Simulation summary

In₄B₃P₇ (space group No. 44), at 12 GPa by DFT-r2SCAN → maximum first-shell P–neighbour separation r_max 2.035 Å, (V − V_0)/V_0 -9.856 %
LiMoPO (space group Pmma), +2.4% biaxial strain in the (100) plane by DFT-r2SCAN → maximum first-shell P–neighbour separation r_max 2.691 Å, out-of-plane strain ε_⊥ for the (100) orientation -1.081 %